Computed values

Mg-doped 3C-SiC (F-43m) with 6.25% of the Si sites substituted (3.0×10²¹ cm⁻³), periodic neutral impurities, r2SCAN lattice of the undoped host, spin-orbit coupling neglected | HSE06 on r²SCAN geometries (remark: not checked against measurements; its carriers are neither clearly free nor bound; the valence band edge is ill-defined) | computed mean energy of the lowest minority-spin impurity band in the gap above the valence band edge 0.46 eV | computed bottom of the lowest minority-spin impurity band in the gap, above the valence band edge 0.25 eV | computed minority-spin lowest impurity band in the gap, top above the valence band maximum 1.10 eV | electron occupation of the lowest spin-down (minority) impurity band in the gap 93 % | Mg weight of the lowest minority-spin impurity band in the band gap 7 % | site-projected weight on the neighbors of Mg (lowest in-gap impurity band, minority spin) 52 %
Si:Mg (Fd-3m, 3.12 at.% substitutional, N_Mg = 1.5×10²¹ cm⁻³), periodic neutral impurities, r2SCAN lattice of the undoped host, spin-orbit coupling neglected | HSE06 on r²SCAN geometries (remark: not checked against measurements; its carriers are neither clearly free nor bound; the valence band edge is ill-defined) | computed mean energy of the lowest minority-spin impurity band in the gap above the valence band edge 0.15 eV | computed bottom of the lowest minority-spin impurity band in the gap, above the valence band edge -0.13 eV | computed minority-spin lowest impurity band in the gap, top above the valence band maximum 0.90 eV | electron occupation of the lowest spin-down (minority) impurity band in the gap 75 % | Mg weight of the lowest minority-spin impurity band in the band gap 7 % | site-projected weight on the neighbors of Mg (lowest in-gap impurity band, minority spin) 44 %
GaN:Sn (P63mc, [Sn] = 2.7×10²¹ cm⁻³, 6.25% of N sites), periodic neutral impurities, r2SCAN lattice of the undoped host, spin-orbit coupling neglected | TASK on r²SCAN geometries (remark: not checked against measurements) | computed mean energy of the lowest minority-spin impurity band in the gap above the valence band edge 1.09 eV | computed bottom of the lowest minority-spin impurity band in the gap, above the valence band edge 0.50 eV | computed minority-spin lowest impurity band in the gap, top above the valence band maximum 1.38 eV | electron occupation of the lowest spin-down (minority) impurity band in the gap 100 % | Sn weight of the lowest minority-spin impurity band in the band gap 35 % | site-projected weight on the neighbors of Sn (lowest in-gap impurity band, minority spin) 31 %
cubic BN (F-43m) with a 6.25% Si fraction on the N sublattice (5.3×10²¹ cm⁻³), periodic impurity array (q = 0), undoped r2SCAN latt. params., site sym. -43m, w/o SOC | HSE06 on r²SCAN geometries (remark: not checked against measurements; another form is close in energy, and other methods may prefer it; its carriers are neither clearly free nor bound; the valence band edge is ill-defined) | computed mean energy of the lowest minority-spin impurity band in the gap above the valence band edge 1.95 eV | computed bottom of the lowest minority-spin impurity band in the gap, above the valence band edge 1.63 eV | computed minority-spin lowest impurity band in the gap, top above the valence band maximum 2.67 eV | electron occupation of the lowest spin-down (minority) impurity band in the gap 89 % | Si weight of the lowest minority-spin impurity band in the band gap 28 % | site-projected weight on the neighbors of Si (lowest in-gap impurity band, minority spin) 35 %